Simulation summary

H-terminated Si(001)-(2×1), band of the bend of SiH bonded to three Si (the higher in wavenumber of 2 such; one mode per cell) at the reacting site after the step BH3(g) + H* → BH2* + H2(g) (at a surface Ge atom next to Si), A_cell = 2.4 nm² / r2SCAN+rVV10 (remark: the product may have lower forms) / harmonic vibrational frequency: 695 1/cm / harmonic frequency with H replaced by D: 499 1/cm
a-SiO₂ (4.1 OH/nm²), loss peak (mostly the bend of OH bonded to Si; the lower in wavenumber of 2 such) in the infrared difference spectrum (after less before, reacting groups only, field normal to the surface, 20 cm-1 line width) of the step O-H* + O-Hf(C5H5)(NMe2)2* → (O)2Hf(C5H5)(NMe2)* + HNMe2 (earlier: HfCp(NMe2)3 binds at O-H and loses NMe2 as HNMe2), A_cell = 1.5 nm² / r2SCAN+rVV10 (remark: such values missed their lab check in r2SCAN+rVV10; one small patch, and a learned potential made the glass; the product may have lower forms) / harmonic vibrational frequency: 1063 1/cm